DFT results

formula & system & method & remark & result \\
\hline
F-terminated α-cristobalite SiO$_{2}$(101) (4.9 F nm⁻²) & etch step (*O)SiF3 + HF(g) + HF(g) → *OH + HF(g) + SiF4(g) (HF breaking the last Si-O back bond, with a second HF as the proton's relay; once the site has reacted with 2 HF), cell area 1.63 nm² & r²SCAN+rVV10 & - & highest occupied level of the slab (after the step, with any gaseous product gone, relative to vacuum) -9.10 eV; lowest unoccupied level of the slab (after the step, with any gaseous product gone, relative to vacuum) -2.32 eV; change in the cell's outward dipole (after the step, with any gaseous product gone, from the surface before the step) -0.04 e Å \\
(2×1) Si(100) with one chlorine atom chemisorbed on each atom of the surface dimers & etch step (*Ge)(*Si)(*SiCl)SiCl + HCl(g) → (*Ge)(*SiCl)SiCl2 + *SiH (HCl breaking the Si-Si back bond; Ge in place of one of the site's Si neighbours), cell area 1.18 nm² & r²SCAN+rVV10 & its k-points omit Γ, so the gap may be too wide & highest occupied level of the slab (before the step, relative to vacuum) -6.19 eV; lowest unoccupied level of the slab (before the step, relative to vacuum) -4.68 eV \\